We ran r2SCAN on Ce2O2Te (I4/mmm) and found that its avg. Bader charge (Ce) is 1.98 e, its avg. Bader charge (O) is -1.34 e and its avg. Bader charge (Te) is -1.30 e.

When MgRh2IrB (P4/mmm) is calculated with r2SCAN, the avg. Bader charge (Mg) is 1.64 e, the avg. Bader charge (Rh) is -0.43 e, the avg. Bader charge (Ir) is -0.81 e and the avg. Bader charge (B) is 0.03 e.

We ran r2SCAN on ThCr2Si2-type SrCo2Si2 and found that its avg. Bader charge (Sr) is 1.36 e, its avg. Bader charge (Co) is -0.59 e and its avg. Bader charge (Si) is -0.09 e.

When LaRhIrGe2 (I-4m2) is calculated with r2SCAN, the avg. Bader charge (La) is 1.58 e, the avg. Bader charge (Rh) is -0.56 e, the avg. Bader charge (Ir) is -0.96 e and the avg. Bader charge (Ge) is -0.03 e.

When LiFe2P3O10 (P21/m) is calculated with r2SCAN+U, the avg. Bader charge (Li) is 0.92 e, the avg. Bader charge (Fe) is 1.56 e, the avg. Bader charge (P) is 3.88 e and the avg. Bader charge (O) is -1.57 e.

We ran r2SCAN on BaCa2LaPd (P4/mmm) and found that its avg. Bader charge (Ba) is 0.60 e, its avg. Bader charge (Ca) is 1.13 e, its avg. Bader charge (La) is 0.04 e and its avg. Bader charge (Pd) is -2.90 e.

When Li2Mg3Au2Cd (P-4m2) is calculated with r2SCAN, the avg. Bader charge (Li) is 0.84 e, the avg. Bader charge (Mg) is 1.48 e, the avg. Bader charge (Au) is -2.90 e and the avg. Bader charge (Cd) is -0.34 e.

When low clinoferrosilite (FeSiO3) is calculated with r2SCAN+U, the avg. Bader charge (Fe) is 1.51 e, the avg. Bader charge (Si) is 3.32 e and the avg. Bader charge (O) is -1.61 e.

When Mg3Ni4P4 (Immm) is calculated with r2SCAN, the avg. Bader charge (Mg) is 1.67 e, the avg. Bader charge (Ni) is -0.11 e and the avg. Bader charge (P) is -1.15 e.

We ran r2SCAN+U on CaNi2(P2O7)2 (P1) and found that its avg. Bader charge (Ca) is 1.68 e, its avg. Bader charge (Ni) is 1.49 e, its avg. Bader charge (P) is 3.88 e and its avg. Bader charge (O) is -1.44 e.

We ran r2SCAN on CaZn (Pnma) and found that its avg. Bader charge (Ca) is 1.31 e and its avg. Bader charge (Zn) is -1.31 e.

When Ag2PbAuBr8 (P2/m) is calculated with r2SCAN+rVV10, the avg. Bader charge (Ag) is 0.61 e, the avg. Bader charge (Pb) is 1.19 e, the avg. Bader charge (Au) is 0.56 e and the avg. Bader charge (Br) is -0.37 e.

When Sc2IrPdIn4 (Amm2) is calculated with r2SCAN, the avg. Bader charge (Sc) is 1.58 e, the avg. Bader charge (Ir) is -1.80 e, the avg. Bader charge (Pd) is -1.35 e and the avg. Bader charge (In) is 0.00 e.

When Zr3(AsO4)4(O2)2 (P-1) is calculated with r2SCAN, the avg. Bader charge (Zr) is 2.77 e, the avg. Bader charge (As) is 2.92 e and the avg. Bader charge (O) is -1.00 e.

When LiZn2InS4 (I-42m) is calculated with r2SCAN, the avg. Bader charge (Li) is 0.88 e, the avg. Bader charge (Zn) is 0.97 e, the avg. Bader charge (In) is 1.35 e and the avg. Bader charge (S) is -1.04 e.

When Ba3Sr2Pt2 (C2/m) is calculated with r2SCAN, the avg. Bader charge (Ba) is 0.84 e, the avg. Bader charge (Sr) is 0.89 e and the avg. Bader charge (Pt) is -2.15 e.